Computed values

Σ5 (310)[001] symmetric tilt grain boundary in rutile SnO2
functional: r2SCAN
remark: from thin grains and few k-points, so it can be tenths of an eV off
highest occupied state energy referenced to the bulk valence-band maximum: 0.00 eV
energy of the lowest empty state relative to the bulk conduction-band edge: -0.09 eV

gaseous LaH2(OH), name: dihydrido(hydroxo)lanthanum
functional: ωB97M-V//ωB97X-D3(BJ)
H 1s contribution to the orbital from which the electron is removed in vertical ionisation: 69 %
La 5d contribution to the orbital from which the electron is removed in vertical ionisation: 21 %
weight of the vertical-ionisation hole orbital outside the span of the occupied free-atom shells: 5 %
√⟨r²⟩ of the orbital emptied upon vertical ionization: 2.0 angstrom